First-principles data

| Crystal | Symmetry | Method | Remark | Result | expt. |
|---|---|---|---|---|---|
| Cd2SeTe | P3m1 | r2SCAN+rVV10 | - | Voigt–Reuss–Hill shear modulus 13.37 GPa; E_VRH 36.65 GPa; elastic constant C11 65.97 GPa; elastic constant C12 40.26 GPa; elastic constant C13 33.87 GPa | - |
| InGaN2 | P-4m2 | SevenNet-0 (machine-learned potential) | - | Voigt–Reuss–Hill shear modulus 64.62 GPa; E_VRH 168.1 GPa; elastic constant C11 243.8 GPa; elastic constant C12 54.71 GPa; elastic constant C13 115.8 GPa; elastic constant C33 205.7 GPa | - |
| Al2PAs | R3m, no. 160 | MACE-MPA-0+D3(BJ) (machine-learned potential) | - | Voigt–Reuss–Hill shear modulus 38.15 GPa; E_VRH 101.1 GPa; elastic constant C11 156.3 GPa; elastic constant C12 69.63 GPa; elastic constant C13 61.27 GPa; elastic constant C33 168.3 GPa | - |
| Cu3NiRu | I4mm, no. 107 | PET-OMat-S (machine-learned potential) | - | Voigt–Reuss–Hill shear modulus 59.82 GPa; E_VRH 161.5 GPa; elastic constant C11 263.5 GPa; elastic constant C12 136.6 GPa; elastic constant C13 154.1 GPa; elastic constant C33 209.0 GPa | - |
| CrTaN2 | Imm2, no. 44 | MACE-MPA-0 (machine-learned potential) | - | Voigt–Reuss–Hill shear modulus 128.7 GPa; E_VRH 332.7 GPa; ν (Hill average) 0.293; longitudinal acoustic velocity (polycrystalline average) 6.280 km/s; shear sound speed (polycrystalline) 3.401 km/s; Debye temperature from elastic wave velocities 529.1 K | - |
| Cd2Hf | P6_3/mmc, no. 194 | SevenNet-l3i5 (machine-learned potential) | - | Voigt–Reuss–Hill shear modulus 20.08 GPa; E_VRH 56.03 GPa; elastic constant C11 119.0 GPa; elastic constant C12 68.30 GPa; elastic constant C13 74.10 GPa; elastic constant C33 130.5 GPa | - |
| WSi3C4 | P3m1, no. 156 | PET-MAD-S 1.6 (machine-learned potential) | doubtful: the cell is unstable against strain in DFT | Voigt–Reuss–Hill shear modulus 134.3 GPa; E_VRH 335.5 GPa; elastic constant C11 421.8 GPa; elastic constant C12 125.7 GPa; elastic constant C13 105.3 GPa; elastic constant C33 495.2 GPa | - |
| TaIrCo2 | P4/mmm | SevenNet-0 (machine-learned potential) | - | Voigt–Reuss–Hill shear modulus 61.03 GPa; E_VRH 168.1 GPa; elastic constant C11 336.6 GPa; elastic constant C12 232.5 GPa; elastic constant C13 178.8 GPa; elastic constant C33 249.8 GPa | - |
| wurtzite gallium arsenide | P6_3mc, no. 186 | r2SCAN+D3(BJ) | - | Voigt–Reuss–Hill shear modulus 47.04 GPa; E_VRH 117.2 GPa; elastic constant C11 146.1 GPa; elastic constant C12 50.19 GPa; elastic constant C13 32.35 GPa | GaAs (F-43m): shear modulus = 48.7 GPa, Young's modulus = 119 GPa (single crystal) |
| Y2ScInN4 | I-4m2 | PET-MAD-S 1.6 (machine-learned potential) | - | Voigt–Reuss–Hill shear modulus 112.5 GPa; E_VRH 277.9 GPa; elastic constant C11 316.6 GPa; elastic constant C12 89.78 GPa; elastic constant C13 109.2 GPa; elastic constant C33 321.8 GPa | - |
| Ti5ZrC2N2 | C2, no. 5 | MACE-MPA-0 (machine-learned potential) | - | Voigt–Reuss–Hill shear modulus 96.50 GPa; E_VRH 249.1 GPa; ν (Hill average) 0.291; longitudinal acoustic velocity (polycrystalline average) 7.912 km/s; shear sound speed (polycrystalline) 4.297 km/s; Debye temperature from elastic wave velocities 620.8 K | - |
| NbW2Ge3Si3 | I4mm | PET-OMat-S (machine-learned potential) | - | Voigt–Reuss–Hill shear modulus 131.0 GPa; E_VRH 313.8 GPa; elastic constant C11 290.8 GPa; elastic constant C12 130.0 GPa; elastic constant C13 81.59 GPa; elastic constant C33 391.4 GPa | - |